{"formula": "Ca4Bi6O13(120) surface", "sg": "Amm2, #38", "case": "terminated by 3 O over Ca", "xc": "r²SCAN", "γ_surf [J/m2]": 0.66}
{"formula": "Sb2AsS2", "sg": "C2/m", "case": "(10-1) surface, ending in S over Sb", "xc": "r²SCAN+rVV10", "γ_surf [J/m2]": 0.57}
{"formula": "Y3InC", "sg": "Pm-3m", "case": "(110) surface, ending in half a plane of Y over YInC", "xc": "r²SCAN", "γ_surf [J/m2]": 1.40}
{"formula": "gadolinium titanate (Gd2Ti2O7)", "sg": "C2/m, #12", "case": "(110) surface plane, terminated by O over O and Gd", "xc": "r²SCAN", "γ_surf [J/m2]": 1.05}